[PBEsol on HSE06 geometries] tetragonal SrTiO₃ [I4/mcm], Re-for-Ti substitution, charge +1, spin 1, about C1 symmetry, nucleus: O with 1 Re at 1.91 Å, 1 Ti at 2.07 Å and 2 Sr at 2.71 to 2.72 Å, 1.91 Å from the atom with the most spin, mean of 2 alike (remark: some of the distortion may be the host's own; the sign means little, as η is near 1): e²qQ/h for ¹⁷O = 1.70 MHz
[r2SCAN on HSE06 geometries] cubic Y₂O₃, Fe-for-Y substitution, charge -2, spin 3/2, on the Y site with 6 O at a mean 2.28 Å, about C1 symmetry, nucleus: O with 3 Y at 2.17 to 2.23 Å, 2.84 Å from the atom with the most spin: e²qQ/h for ¹⁷O = -0.81 MHz, integrated spin magnetization in the atom's Voronoi volume = 0.016 electrons